Crystal & Case & Functional & Lowest V–F Wiberg bond index & Maximum V–F Wiberg bond index & V–O(H2O) WBI \\
\hline
aqueous [VF5(H2O)]⁻ & octahedral, doublet & ωB97M-V/SMD//B3LYP-D4 with no outer waters & 0.58 & 0.73 & 0.25 \\